Calculated properties

r2SCAN+U with the gap of HSE06, with independent particles predicts that wolframite-type manganese molybdate has an optical constant k of the film at 248 nm of 1.07 and a film n at 248 nm of 2.54.
r2SCAN+rVV10 with the gap of HSE06, with independent particles predicts that Ag2CdGeTe3Se [Cm] has an optical constant k of the film at 248 nm of 1.83 and a film n at 248 nm of 2.46.
r2SCAN, with independent particles gives ScZrOs2 [Fm-3m] an optical constant k of the film at 248 nm of 3.39 and a film n at 248 nm of 2.29.
r2SCAN, with independent particles predicts that ScZrN [P-6m2] has an optical constant k of the film at 248 nm of 1.34 and a film n at 248 nm of 2.06.
r2SCAN, with independent particles predicts that CuCo4Se8 [F-43m] has an optical constant k of the film at 248 nm of 1.40 and a film n at 248 nm of 1.61.
r2SCAN with the gap of HSE06, with independent particles predicts that Ni2TiO4 [Fd-3m] has an optical constant k of the film at 248 nm of 0.16 and a film n at 248 nm of 2.72.
r2SCAN+U with the gap of HSE06, with independent particles gives CoTi2O2(PO4)2 [P2_1/c] an optical constant k of the film at 248 nm of 0.41 and a film n at 248 nm of 2.54.
r2SCAN, with independent particles predicts that TiO (titanium monoxide) [Fm-3m] has an optical constant k of the film at 248 nm of 0.14 and a film n at 248 nm of 0.96.